* Ga3Al2AsP3Sb (space group #5): GFN1-xTB (tight binding) Ga3Al2P4Sb–Ga3Al2As4Sb mixing energy (Imm2 endmembers as reference) -4.894 meV/atom
* Hf2ZrPt3Al3 (space group Amm2): r2SCAN meta-GGA mass per unit volume 11.79 g cm⁻³, average nearest-neighbor distance around Zr (CN = 11) 2.991 Å
* (11-20)-oriented Cd3Hg2S2Te3 surface (space group #160), 6.6 Å thick: DFT (PBEsol) calculated minimum vertical band gap 1.127 eV
* FeSn2 (space group I4/mcm), Nb substituting for Fe, 25% Nb: r2SCAN meta-GGA (remark: not the ground state) near-Fermi-level density of states (DOS, window half-width ≈ 0.4 eV) 0.550 states/eV per atom, spin polarization ratio near the Fermi energy -5.43 %, net magnetic moment of the simulation cell (spin only) 6.054 Bohr magnetons, max. atomic spin moment m_s 2.621 Bohr magnetons